perovskite SrTiO3, (111) film at -1% biaxial strain, space group C2/c, pseudocubic axes a ≤ b ≤ c by PBEsol on r2SCAN+rVV10 geometries (remark: not checked against measurements; its symmetry isn't settled) => average oxygen Born charge along a -3.27 e, mean oxygen dynamical effective charge along the b axis -3.27 e, average Born effective charge of O along the c axis -3.28 e
anatase TiO2 with 2 Y for Ti and 1 O vacancy in 16 formula units, lowest arrangement found, stress-free, space group P1, the ideal anatase cell's axes a ≤ b by PBEsol on r2SCAN+rVV10 geometries (remark: not checked against measurements; the anatase cell is probably only metastable) => average oxygen Born charge along a -3.08 e, mean oxygen dynamical effective charge along the b axis -2.89 e, average Born effective charge of O along the c axis -2.70 e
rutile TiO2 with 2 Ti replaced by Sc and 1 oxygen vacancy in a supercell of 8 formula units, lowest-energy configuration found, (001) film under +2% biaxial strain, space group Imm2, ideal rutile axes with a ≤ b by PBEsol on r2SCAN+rVV10 geometries (remark: not checked against measurements) => average oxygen Born charge along a -2.64 e, mean oxygen dynamical effective charge along the b axis -2.64 e, average Born effective charge of O along the c axis -3.13 e
perovskite phase of BaSnO3, (001)-oriented film under -1% biaxial strain, space group P4/mmm, pseudocubic setting with a ≤ b by PBEsol on r2SCAN+rVV10 geometries (remark: not checked against measurements; functionals give different space groups) => average oxygen Born charge along a -2.40 e, mean oxygen dynamical effective charge along the b axis -2.40 e, average Born effective charge of O along the c axis -2.41 e